## LuVO4 (lutetium orthovanadate) [P2/c, monoclinic]
PBEsol results
closest atom–atom distance: 1.711 Å